DFT results

Formula; Symmetry; Method; Long-wavelength refractive index; ε∞; n at 589 nm; Birefringence Δn at long wavelengths; Birefringence at 589 nm; Direct absorption edge (α = 1 μm⁻¹) [eV]
SeF; P1, No. 1; r2SCAN+rVV10 shifted to the HSE06 gap; 2.17; 4.71; 2.43; 0.537; 0.766; 2.45